Computed values

Calculations on Li3Ru in P63/mmc with PBEsol+SOC yield a calculated energy band gap of 0.00 eV. Calculations on monoclinic InGaSSe in Pm, monoclinic with HSE06+D3 yield a unit-cell parameter a of 6.634 Å, a unit-cell parameter b of 3.809 Å, a unit-cell edge length c of 8.543 Å, a density ρ of 4.727 g/cm3, a mean NN distance of 2.446 Å and a conventional unit cell angle β of 105.9 °.